Simulation summary

Q: What does r²SCAN+rVV10 give for Br6 Hg3 Rb2 U1 (C2/m)?
A: The net spin moment is 0.2 Bohr magnetons per atom.

Task: estimate the DFT-r2SCAN result for MgSnN2 (I-42d).
Answer: band gap pressure coefficient 30.6 meV/GPa, calculated volume deformation potential of the band gap aV -4.09 eV, calculated volume deformation potential of the minimum direct band gap -4.09 eV and bulk modulus B 134 GPa